formula; case; method; remark; increase in resistance-area product over the clean boundary [fΩ m²]; ASR (area-specific resistance) [fΩ m²]; mean electron reflection probability [%]; G/A (Landauer) [×10¹⁵ S/m²]
interstitial B at the Σ11 (113)[1-10] symmetric tilt grain boundary in fluorite CoSi2; with 1.07 solute atoms per square nanometre; LAK + Landauer transport; "the same calculation in r2SCAN missed its lab check on pure metals' clean boundaries; may not be converged"; 0.45; 2.51; 66.6; 0.2650